Calculated properties

Calculations on a surface O atom (bonded to 3 Zr, and to Ti of the adsorbate; 0.9 Å below the adsorbate-free surface's top heavy atom) beside intact adsorbed Ti(NMe2)4 on hydroxylated monoclinic ZrO2(-111), with 4.5 bridging OH per nm² (coverage 0.75 per nm²) with HSE06 ΔSCF on r2SCAN+rVV10 geometries (remark: its lab check passed, but had no case like this; a bond of the surface opens) yield a binding energy Eb of the oxygen 1s level with respect to the vacuum level of the surface without adsorbates (calibrated to one measured line) of 534.18 eV and an O 1s core-level shift with respect to the substrate line of -0.46 eV.

Calculations on an O atom (in C10H28GeO2SbSi2; bonded to C and Ge; accepting an H bond from O; one of 2 alike) of the adsorbed product of the step O-Ge(OEt)3* + Sb(SiMe3)3 → O-Ge(OEt)2(Sb(SiMe3)2)* + SiMe3(OEt) (earlier: Ge(OEt)4 binds at O-H and loses OEt as EtOH) on (101) surface of α-cristobalite SiO2 with a single-silanol density of 4.9 nm⁻² (at a coverage of 0.61/nm²) with r2SCAN ΔSCF on r2SCAN+rVV10 geometries (remark: its lab check passed, but had no case like this; the product may have lower forms; less sure, as electrons probably drifted into a level that the hole pulls down) yield a binding energy Eb of the oxygen 1s level with respect to the vacuum level of the surface without adsorbates (calibrated to one measured line) of 537.47 eV, an O 1s core-level shift with respect to the substrate line of -0.50 eV and a final-state component of the O 1s CLS (referenced to the substrate line) of -0.76 eV.

Calculations on a surface O atom (bonded to H and 3 Al; donating an H bond to O; 1.4 Å below the adsorbate-free surface's top heavy atom) beside reacted acetylacetone (enol) (split into C5H7O2 (on Al) and H (on O)) on hydroxylated α-Al2O3(1-102) surface with 4.1 terminal and 4.1 bridging OH groups per nm² (at a coverage of 0.82/nm²) with HSE06 ΔSCF on r2SCAN+rVV10 geometries (remark: other products may be lower) yield a binding energy Eb of the oxygen 1s level with respect to the vacuum level of the surface without adsorbates (calibrated to one measured line) of 537.11 eV and an O 1s core-level shift with respect to the substrate line of 1.35 eV.

With PBEsol ΔSCF on r2SCAN+rVV10 geometries, we obtain for a surface O atom (bonded to 3 Hf, and to Al of the adsorbate; 1.1 Å below the adsorbate-free surface's top heavy atom) beside intact adsorbed AlMeCl2 on hydroxylated monoclinic HfO2(-111) surface (2.3 terminal OH/nm², 2.3 bridging OH/nm²) (at a coverage of 0.76/nm²) (remark: its lab check passed, but had no case like this; a bond of the surface opens) a binding energy Eb of the oxygen 1s level with respect to the vacuum level of the surface without adsorbates (calibrated to one measured line) of 535.52 eV and an O 1s core-level shift with respect to the substrate line of 0.18 eV.

Calculations on a surface O atom (bonded to H and 3 La; donating an H bond to O; 0.4 Å above the adsorbate-free surface's top heavy atom) beside reacted HCOOH (split into CHO2 (on La) and H (on O)) on bare h-La2O3(0001) (at a coverage of 0.83/nm²) with HSE06 ΔSCF on r2SCAN+rVV10 geometries (remark: its lab check passed, but had no case like this; other products may be lower; a little less sure, as it converged slowly) yield a binding energy Eb of the oxygen 1s level with respect to the vacuum level of the surface without adsorbates (calibrated to one measured line) of 535.80 eV.

Calculations on a surface O atom (bonded to 2 Ga, and to Ga of the adsorbate; 1.7 Å below the adsorbate-free surface's top heavy atom; one of 2 alike) beside the adsorbed product of the step O-H* + O-GaEt2* → (O)2GaEt* + C2H6 (earlier: GaEt3 binds at O-H and loses Et as C2H6) on (010)-oriented β-Ga2O3 with a hydroxylated surface (terminal OH: 5.8 × 10¹⁴ cm⁻², bridging OH: 5.8 × 10¹⁴ cm⁻²) (at a coverage of 0.73/nm²) with r2SCAN ΔSCF on r2SCAN+rVV10 geometries (remark: its lab check passed, but had no case like this; the product may have lower forms) yield a binding energy Eb of the oxygen 1s level with respect to the vacuum level of the surface without adsorbates (calibrated to one measured line) of 535.61 eV, an O 1s core-level shift with respect to the substrate line of -0.12 eV, an initial-state contribution to the O 1s core-level shift relative to the substrate peak of -0.13 eV and a final-state component of the O 1s CLS (referenced to the substrate line) of 0.01 eV.